First-principles data

| crystal | case | theory | remark | G_rel of the reactant complex (RC) at 25 °C, with the infinitely separated reactants set to zero [kJ/mol] | G(TS) − ΣG(isolated reactants) for Hf–N bond cleavage at 25 °C [kJ/mol] | ΔG of the product complex vs. separated reactants (25 °C) [kJ/mol] |
|---|---|---|---|---|---|---|
| aqueous reaction of the OH⁻ ion with Hf(OH)3-NH2 (a model cluster for the oxidised surface of hafnium nitride) that breaks the Hf–N bond | with 3 extra water molecules treated explicitly, 1 mol L⁻¹ etchant, via hydrolysis | ωB97M-V/C-PCM//B3LYP-D4 | this method missed its lab check; includes the metal's uptake of water; the metal may hold too few waters | -197.0 | -146.7 | -182.4 |